DFT results

We ran MS-B86bl on the (110) surface of In2SbTe in P4/mmm (12.2 Å film) and found that its electron work function is 4.29 eV.
When P incorporated on the O sublattice (P$_{\mathrm{O}}$) (next to 4 Sn) in a sheet of Sn$_{3}$CuO$_{4}$ (on 1 of 16 sublattice sites) is calculated with vdW-DF2 (remark: doubtful: it includes the strain energy of another functional's geometry), the substitution energy E$_{sub}$ is 5.34 eV.